Computed values

Q: What does ωB97X-D3(BJ) give for the gas-phase silylation Ir(acac)(CO)2 + Si2Cl6 → Ir(SiCl3)(CO)2 + SiCl3OC(CH3)(CHC(CH3)(O)) (acac: acetylacetonate)?
A: The Ir-Si distance (new bond in the first product) is 2.30 Å, the Ir-Si Mayer bond order (new bond in the first product) is 0.90 and the Hirshfeld charge on the Ir in the first product is -0.09 e.